MgZn2Te3 (Imm2), neutral Te vacancy (next to 2 Mg and 2 Zn), 30-atom cell, from the pure elements
functional: r²SCAN
formation energy: 3.52 eV

C15 Laves phase BaRh2, neutral v_Ba center, 24-atom cell, Ba-rich
functional: PET-OMat-S (machine-learned potential)
formation energy: 2.44 eV

In2Ga2Se3Te (P3m1), neutral Te_Se center (site 3 of 3), 32-atom cell, from the pure elements
functional: PBE+rVV10L
remark: doubtful: it includes the strain energy of another functional's geometry
formation energy: 0.45 eV

GaAl3O6 (R3), neutral v_O center (site 1 of 2), 40-atom cell, from the pure elements
functional: SevenNet-0 (machine-learned potential)
formation energy: 5.92 eV

Tl3SbS3 (R3m), neutral S_i center, 28-atom cell, from the pure elements
functional: r²SCAN
remark: doubtful: it includes the strain energy of another functional's geometry
formation energy: 0.89 eV

HgZnSeTe (R3m), neutral Te_Zn center, 28-atom cell, from the pure elements
functional: MACE-MPA-0 (machine-learned potential)
formation energy: 1.55 eV

TiZr2N3 (P-3m1), neutral N vacancy (next to 6 Zr), 24-atom cell, from the pure elements
functional: GGA-PBE
formation energy: 3.21 eV

Be2YN2Br (P-6m2), neutral N vacancy, 24-atom cell, from the pure elements
functional: GGA-PBEsol
remark: doubtful: it includes the strain energy of another functional's geometry
formation energy: 2.87 eV

Ga7Te10 (R32), neutral v_Te center (site 2 of 5), 34-atom cell, Te-rich
functional: optB86b-vdW
remark: doubtful: it includes the strain energy of another functional's geometry
formation energy: 1.13 eV

SnSiGe2 (R3m), neutral v_Si center, 28-atom cell, from the pure elements
functional: rSCAN
remark: doubtful: it includes the strain energy of another functional's geometry
formation energy: 1.27 eV

KH2PO3S (Cm), neutral v_O center (next to 1 H), 32-atom cell, from the pure elements
functional: PW91
remark: doubtful: it includes the strain energy of another functional's geometry
formation energy: 3.35 eV

In2Al2P3As (Pm), neutral P_As center, 32-atom cell, from the pure elements
functional: GGA-PBEsol
formation energy: -0.24 eV

Ta2Nb3P5 (P-6m2), neutral P vacancy (site 2 of 3), 30-atom cell, from the pure elements
functional: AM05
remark: doubtful: it includes the strain energy of another functional's geometry
formation energy: 4.34 eV

tungsten diphosphide (Cmc21), neutral v_P center (4-fold site), 36-atom cell, W-rich
functional: optB88-vdW
remark: doubtful: it includes the strain energy of another functional's geometry
formation energy: 2.38 eV

Al2CS (R3m), neutral v_Al center (4-fold site), under -2% of biaxial strain in the (0001) plane (on the ordered crystal's own axes), 28-atom cell, from the pure elements
functional: GGA-PBE
formation energy: 3.81 eV

MgGeO3 (R32), neutral Ge-on-Mg antisite, 40-atom cell, from the pure elements
functional: SevenNet-0 (machine-learned potential)
formation energy: 5.04 eV

TaTi3Si4 (Pmmm), neutral v_Si center (site 2 of 2), 32-atom cell, from the pure elements
functional: PET-OMat-S (machine-learned potential)
formation energy: 1.95 eV

ScInN2 (Pmmn), neutral v_N center (next to 4 In and 2 Sc), 32-atom cell, from the pure elements
functional: PET-OMat-S (machine-learned potential)
formation energy: 1.95 eV

Ge7Si3 (Cm), neutral Ge_i center, 30-atom cell, Si-rich
functional: DFT-LDA
remark: doubtful: it includes the strain energy of another functional's geometry
formation energy: 3.16 eV

YSc5N6 (C2/m), neutral Sc vacancy (site 1 of 3), 24-atom cell, from the pure elements
functional: PET-OMat-S (machine-learned potential)
formation energy: 8.85 eV

InAlBN3 (Cm), neutral v_N center (site 5 of 6), 36-atom cell, from the pure elements
functional: PET-OMat-S (machine-learned potential)
formation energy: 3.55 eV

InGa3Se3S (P3m1), neutral H_i center, 32-atom cell, from the pure elements
functional: PET-OMat-S+D3(BJ) (machine-learned potential)
formation energy: 0.81 eV

Sn3GeO8 (Immm), neutral v_O center (site 3 of 3), 24-atom cell, from the pure elements
functional: SevenNet-0 (machine-learned potential)
formation energy: 4.22 eV

Hf2S3Te (P3m1), neutral v_S center (site 2 of 3), 24-atom cell, from the pure elements
functional: PBE+D3(BJ)
formation energy: 4.40 eV